We ran r²SCAN on Ga4NP3 (space group P-4m2) and found that its ΔEf is -0.40 eV per atom.
When In3AlPAs3 (space group Pmm2) (at 1 GPa) is calculated with PET-MAD-S 1.6 (machine-learned potential), the atomic volume is 25.8 Å^3/atom.
We ran HSE on ordered Ba0.5Ca0.5CO3 (space group P21/m) and found that its average distance between Ca and its 7 nearest neighbours is 2.403 angstrom.
When Zr3Mg (space group P63/mmc) is calculated with SG4, the calculated E_gap is 0.00 eV.
We ran GGA-PBEsol on Sc2GaN3 (space group I4/mmm) (at 6 GPa) and found that its lowest optical phonon frequency at Γ (imaginary shown as negative) is 97.43 cm^-1.
We ran vdW-DF-C09 on hexagonal close-packed Ir and found that its average DOS within approximately ±0.2 eV of the Fermi level is 1.181 states/eV per atom.
We ran GGA-PBEsol on ZnLuAg (space group P-62m) and found that its lowest optical phonon frequency at Γ (imaginary shown as negative) is 63.07 cm^-1.
When Ca2MgTe3 (space group P-3m1) is calculated with r²SCAN, the unit-cell edge length a is 4.406 angstrom, the c-axis lattice parameter is 10.83 angstrom, the ρ is 4.443 g/cm^3 and the average distance from each atom to its closest neighbor is 3.092 angstrom.
When AgV5 (space group Cmmm) is calculated with vdW-DF, the atomic volume is 14.7 Å^3/atom.
When ordered Ga0.4Al0.6N (space group R3m) is calculated with r²SCAN (remark: without LO-TO splitting), the ω_max(Γ) is 841 cm^-1.
We ran WC on Mo9W2Nb (space group Immm) (+1.5% biaxial strain in the (010) plane) and found that its calculated E_gap is 0.00 eV.
We ran HSE on MgLaPd2Al (space group I-4m2) (remark: without LO-TO splitting) and found that its ω_max(Γ) is 295 cm^-1.
We ran GGA-PBEsol on Ga2Zn3Pd3Ba3Si (space group Cm) (remark: doubtful) and found that its E_mix (ref. BaPdZnGa and BaPdZnSi, both R3m) is 3.573 meV atom⁻¹.
When Cd3Se2S (space group Cmc21) is calculated with LMBJ, the calculated E_gap is 2.22 eV.
When AgW5 (space group Cmmm) is calculated with HSE, the atomic volume is 16.1 Å^3/atom.
When Sc2GeSe (space group R-3m) is calculated with RPA@r2SCAN (remark: doubtful: it includes the strain energy of another functional's geometry), the ΔEf is -1.34 eV per atom.
We ran r²SCAN on InLuLiCa (space group F-43m) and found that its ΔEf is -0.31 eV per atom.
When ZnSn3O4 (space group Amm2) (-3% biaxial strain in the (001) plane, other dimensions held) is calculated with HSE06+D3 (remark: without LO-TO splitting), the ω_max(Γ) is 584 cm^-1.
When HfCrAs2 (space group P-3m1) (+2% biaxial strain in the (0001) plane) is calculated with r²SCAN, the εzz (z normal to the (0001) plane) is -1.468 %.
We ran LDA on Sr2BaS3 (space group Immm) and found that its calculated minimum vertical band gap is 2.146 eV.
When InBSb2 (space group P-4m2) (-1% uniaxial strain along [100]) is calculated with r²SCAN, the atomic volume is 25.7 Å^3/atom.
We ran r²SCAN on ordered Mn3In0.5Ga0.5C (space group Fm-3m) (+2% uniaxial strain along [001], other dimensions held) (remark: without LO-TO splitting) and found that its ω_max(Γ) is 629 cm^-1.
We ran r2SCAN+rVV10 on WVS3Se (space group P3m1) and found that its average DOS within approximately ±0.2 eV of the Fermi level is 0.119 states/eV per atom, its electron spin polarization in an energy window around EF is -66.99 % and its max. atomic spin moment ms is 1.004 Bohr magnetons.
When CuAu2AsSe4 (space group I-42m) is calculated with rVV10, the average DOS within approximately ±0.2 eV of the Fermi level is 0.521 states/eV per atom.